{"formula": "bare diamond(100), with symmetric dimers (2×1)", "case": "Hf atom (in C8H23HfN4; bonded to 4 N, and to C of the surface) of reacted Hf(NMe2)4 (split into C8H23HfN4 (on C) and H (on C)), coverage 0.99 per nm²", "xc": "r2SCAN+rVV10", "remark": "other products may be lower", "shortest bond length Hf-N [Å]": 2.03, "longest bond length Hf-N [Å]": 2.58, "bond length Hf-C (to the surface) [Å]": 2.32, "height above the adsorbate-free surface's top heavy atom [Å]": 2.4}